Compound & Space group & System & Functional & Remark & Result \\
\hline
Sc4P3Bi & Pm-3m & - & MACE-MPA-0 (machine-learned potential) & without LO-TO splitting & highest phonon wavenumber at q = 0 (without LO–TO splitting) 303 1/cm \\
Heusler Co2FeIn & - & - & PET-OMat-S (machine-learned potential) & - & longitudinal sound velocity vl (polycrystalline) 5.097 km s⁻¹; isotropic aggregate VS 2.526 km s⁻¹; Debye temperature (elastic) 356.1 K \\
MgHg2Zn3Se6 & Pmm2 & - & evGW0@r²SCAN & - & onset energy of strong light absorption (abs. coeff. 10/μm) 2.871 eV; reflectance at 589 nm 24.05 %; refractive index at 589 nm 2.885; extinction coefficient κ (λ = 589 nm) 0.315; refractive index at 193 nm 2.640; extinction coefficient κ (λ = 193 nm) 1.784 \\
VPt7 & Fm-3m & - & PET-OMat-S (machine-learned potential) & - & bulk modulus B 236 GPa \\
Sr2RuS4 & I4/mmm & - & LDA & - & average volume per atom 21.5 Å3/atom \\
Sc3CoGa3Ge2 & P-62m & ε_[1-100] = -0.75%, uniaxial & AM05 & - & electronic DOS in a window of about ±0.2 eV centered on the Fermi energy 0.314 states/eV per atom \\
PuIn3 & P4/mmm & +1.6% biaxial strain in the (001) plane & PET-OMat-S (machine-learned potential) & not the ground state & E_strain 3.143 meV/atom; mean in-plane stress σ∥ (positive = tensile) 1.220 GPa \\
C10H10F6ClN2P & C2/m & - & r²SCAN+rVV10 & doubtful & conduction-band effective mass 3.25 m0 \\
Ag2ZnSnS4 & P-42m & ordered P-42m structure with 33% unlike-atom pairs & PBEsol & - & enthalpy of formation -0.21 eV/atom \\
YBa2Ag3O6 & P4/mmm & P = 4 GPa & optB88-vdW & - & electronic DOS in a window of about ±0.4 eV centered on the Fermi energy 0.111 states/eV per atom \\
Pd3IrGe4 & C2/m & - & HSE06 & - & enthalpy of formation -0.42 eV/atom \\
HfTiO4 & Cmmm & - & PET-OMat-S (machine-learned potential) & - & Hill shear modulus 102.3 GPa; Hill-averaged Young's modulus 264.4 GPa; polycrystalline Poisson's ratio ν (Hill average) 0.292; longitudinal sound velocity vl (polycrystalline) 7.121 km s⁻¹; isotropic aggregate VS 3.857 km s⁻¹; Debye temperature (elastic) 564.7 K \\